Task: estimate the r2SCAN+rVV10 result for BaPdC8 in Pmm2.
Answer: formation energy per atom -0.04 eV/atom

Q: What does r2SCAN+rVV10 give for K2Sr14Ge3Te9 in R3?
A: The atomic volume is 34.4 Å3/atom.

Q: What does HSE06 give for orthorhombic KAgCO3 in Ibca?
A: The calculated minimum vertical gap between the valence and conduction bands is 3.81 eV and the calculated band-gap energy (incl. SOC) is 3.79 eV.

Q: What does r2SCAN give for H_i in tetragonal Ir5Zn2SiB2 in P4/mbm?
A: The binding energy for single-H insertion is -0.84 eV, the ΔV_rel(H_i) is 3.2 Å3 and the net spin moment change of the simulation cell after inserting one hydrogen atom is 0.00 μB.

Task: estimate the r2SCAN+rVV10 result for CaMnSi in P4/nmm.
Answer: net magnetic moment μ 0.00 μB/atom

Task: estimate the r2SCAN result for tetragonal V2W3Hg in P4/nmm.
Answer: Wulff-averaged surface energy 1.23 J m⁻², area fraction of the dominant facet family in the Wulff shape 68 %, flatness of the Wulff polyhedron 4.21, equilibrium crystal shape (ECS) elongation 1, ECS sphericity 0.66 and formation energy of a 5-nanometer particle 0.253 eV/atom

Q: What does r2SCAN+rVV10 give for orthorhombic Cd3TeSe2 in Fdd2?
A: The calculated band gap is 0.99 eV.

Q: What does r2SCAN give for V_S× in rhombohedral Ac3AsS3 in R3c (under sulfur-rich conditions)?
A: The energy of formation is 4.76 eV.

Q: What does r2SCAN give for triclinic Sr5Bi3O12 in P-1?
A: The calculated band gap is 0.00 eV.

Task: estimate the r2SCAN result for monoclinic MnFeCo in P21/m.
Answer: net magnetic moment μ 2.70 μB/atom

Task: estimate the r2SCAN+rVV10 result for the (010) face of orthorhombic RbAgZrTeSe2 in Cmcm.
Answer: surface energy γ 0.36 J m⁻²

Task: estimate the HSE06 result for monoclinic Dy5Os2O12 in C2/m (remark: 4f levels left out).
Answer: calculated minimum vertical gap between the valence and conduction bands 1.41 eV

Q: What does a hydrogen-like model (on r2SCAN's band mass) give for P on Si's site in MgCdAlSi2N5 in P21 (remark: a hydrogen-like estimate)?
A: The HSE06 phosphorus donor ionization energy is 0.06 eV and the depth of the deepest CTL from the closest band edge (HSE06 hybrid functional) is 0.06 eV.

Q: What does r2SCAN give for TlNiTi2S6 in P-31m?
A: The formation energy per atom is -1.04 eV/atom.

Q: What does r2SCAN give for monoclinic AcCo2Si2 in P21/c?
A: The formation energy per atom is -0.58 eV/atom.

Q: What does r2SCANh give for monoclinic Li6ScZr2N5 in Cm?
A: The net magnetic moment μ is 0.00 μB/atom.

Q: What does HSE06 give for RbKHg2F6 in Pmc21?
A: The calculated band gap is 2.75 eV.

Task: estimate the r2SCAN result for tetragonal La3BeCN2 in P4/mmm.
Answer: atomic volume 17.9 Å3/atom

Task: estimate the HSE06 result for trigonal ZnThN2 in P3m1.
Answer: formation energy per atom -0.91 eV/atom

Task: estimate the r2SCAN result for the (21-30) face of hexagonal ScNi4Si in P63/mmc (treated as non-magnetic).
Answer: surface energy γ 2.07 J m⁻²

Task: estimate the r2SCAN result for triclinic Pb12O17 in P-1.
Answer: atomic volume 16.3 Å3/atom

Task: estimate the r2SCAN result for monoclinic Pt15TcS16 in C2/m.
Answer: modulus of rigidity (G) 50 GPa and Young's modulus E 134 GPa

Q: What does r2SCAN give for tetragonal Cd2GeSiP4 in I-4?
A: The density is 4.27 g/cc, the formation energy ΔEcp relative to the most competing phases is 0 meV per atom and the E_coh is 3.26 eV/atom.

Task: estimate the r2SCAN+U result for K6Fe6SnSi17O48 in P1.
Answer: net magnetic moment μ 0.00 μB/atom

Q: What does r2SCAN give for Cd3Al2Ge3O12 garnet?
A: The atomic volume is 11.1 Å3/atom.

Q: What does r2SCAN give for trigonal Zn17Zr18N36 in P3m1?
A: The density is 6.12 g/cc, the formation energy ΔEcp relative to the most competing phases is 56 meV per atom, the E_coh is 5.30 eV/atom and the DOS at the Fermi level is 0.25 per eV per atom.

Q: What does PBEsol give for trigonal Hf3GaPb2B3 in P321?
A: The net magnetic moment μ is 0.00 μB/atom.

Task: estimate the r2SCAN+U+rVV10 result for LuCu3O6 in C2/m.
Answer: B0 139 GPa

Task: estimate the GW (G0W0@r2SCAN) result for theta-Al2O3.
Answer: calculated band gap 8.07 eV
Experimentally, it has a band gap of 7.4 eV (θ).

Q: What does r2SCAN+rVV10 give for the (105) face of tetragonal AcCuSb2 in I4/mmm?
A: The workfunction is 4.00 eV.

Q: What does HSE06 give for monoclinic Zr2SnO5 in P21/c?
A: The formation energy per atom is -2.99 eV/atom.

Task: estimate the r2SCAN result for cubic Ta7Al in Im-3m.
Answer: atomic volume 17.6 Å3/atom